Calculated properties

Q: What does r²SCAN with a full core hole give for the O atom (of those within 4 Å) whose 1s level changes most at an O vacancy (charge 0) in amorphous InGaZnO4 of low density (5.24 g/cm³) (remark: such values missed their lab check; a learned potential made the glass; some sites aren't minima in HSE06; some sites include a lasting rearrangement of the glass)?
A: The 5-site average of the K-edge NEXAFS centroid shift for O bonded to 1 In and 2 Ga, with respect to the same atom in the defect-free cell is 0.19 eV and the centroid shift of the O K-edge X-ray absorption, same atom with versus without the defect, mean over 8 sites bonded to 1 In, 1 Ga and 1 Zn is 0.02 eV.